Calculated properties

In2Ga2SeTe3 (P3m1), Pb at the In position (Pb_{In}) (site 1 of 2), 1 out of 8 | r²SCAN0 (remark: doubtful) | net spin magnetic moment per cell 0.500 Bohr magnetons | highest spin moment of any atom 0.071 Bohr magnetons
BeZn2SeTe2 (P3m1), (11-20) surface, 4.1 Å film | DFT-PBEsol | IP 5.65 eV
CoAl5 (I4/mcm) | DFT (r2SCAN) | density of states within about 0.4 eV of the Fermi energy 0.286 states/eV per atom
Ni5SnGe (P4/mmm), As at the Ge position (As_{Ge}), 1 out of 4 | DFT (r2SCAN) (remark: doubtful: the average over energy may be far from the value at the Fermi level itself, and can even change the other way) | density of states within about 0.4 eV of the Fermi energy 0.394 states/eV per atom
HfSiO4 (hafnium orthosilicate) (I41/amd), Na at the Hf position (Na_{Hf}), 1 out of 6 | r²SCAN0 | calculated largest spacing between adjacent energy levels near the Fermi level 4.329 eV | calculated HOMO-LUMO gap 0.000 eV | net spin magnetic moment per cell 3 Bohr magnetons | highest spin moment of any atom 0.455 Bohr magnetons [experiment: undoped HfSiO4 (amorphous): band gap = 6.0 eV]
Cs4AuCuAs2 (C2/m), neutral Cu vacancy (V_{Cu}), 32-atom cell, chemical potentials of the pure elements | DFT-PBEsol (remark: doubtful) | formation enthalpy 0.85 eV
ZrCoSi3 (Cmmm), neutral Si vacancy (V_{Si}) (site 3 of 3), supercell of 50 atoms | DFT-PBEsol | density of states within about 0.4 eV of the Fermi energy 0.388 states/eV per atom
chalcopyrite cadmium tin arsenide, Pb at the Sn position (Pb_{Sn}), 1 out of 8 | DFT-PBEsol | substitutional energy 0.63 eV
La4HfAs5 (I4), (110) surface, 13.3 Å film | r²SCAN+SOC (remark: doubtful: it includes the strain energy of another functional's geometry) | specific surface energy 0.99 J/m2
Mg2GeO4 (magnesium orthogermanate) (Pbam), (0 1 0) surface, 9.0 Å thick | DFT (LDA) | calculated E_g (direct) 3.229 eV [experiment: Mg2GeO4 (spinel, Fd-3m): optical gap = 5.1 eV (film, spectroscopic ellipsometry)]
Pt5In3 (Pbam) | DFT (LDA) (remark: doubtful: it includes the strain energy of another functional's geometry) | E_f -0.42 eV per atom
BiGaSe3 (0 1 0) (P21/m), 11.7 Å thick | DFT-PBEsol | electron affinity (EA) 4.24 eV